Computed values

rock-salt PbTe(001) in Fm3̄m, no. 225, 19.7 Å film by PBE → ionization energy 4.67 eV [observed: PbTe (Fm-3m): ionisation energy = 5 eV (sum of gap and electron affinity)]
tetragonal scheelite BiVO₄(001) in I4₁/a, no. 88, 5.8 Å film by PBEsol → ionization energy 7.27 eV